| compound | space group | method | remark | directional harmonic mean hole mass ⟨1/m_h*⟩⁻¹ [m_e] |
|---|---|---|---|---|
| monoclinic CdPbC4N4S4 | C2, No. 5 | r²SCAN | doubtful: it relaxed to a cell whose proportions differ from the given one's by over 8% | 4.120 |